Formula & Space group & Case & Theory & Result \\
\hline
Ca4MgSe5 & I4/m & - & G0W0 with spin-orbit coupling & theoretical bandgap 4.0 eV \\
Zr6Hg6C5 & P-6m2 & (0001) surface & DFT-r2SCAN & surface energy σ 0.2 J/m2 \\